Simulation summary

Formula  Symmetry  Theory  Computed electronic band gap [eV]
τ-Ni$_{20}$Al$_3$B$_6$  -  r2SCAN  0.00
RbMo3O9  C2  HSE06  2.50
Bi2ThO4I2  I4/mmm  DD-r2SCANH with spin-orbit coupling  2.02
stibioclaudetite (SbAsO3)  P21/c  HSE06+D3  4.46
CaCdSe2  R-3m  r2SCAN+rVV10  2.27
Ba2SrUO6  Fm-3m  HSE06  4.29
SrAcMgO$_2$(AsO$_4$)  Pnma, No. 62  HSE06  3.99
Ga$_2$SiO$_5$  Pnma, No. 62  HSE06  5.41